r²SCAN+rVV10 run on aluminum antimonide (111)B covered by Zr₃Al₃C₅(0001) finished: closest atomic contact across the interface = 2.26 angstrom, interface dipole barrier = -1.06 eV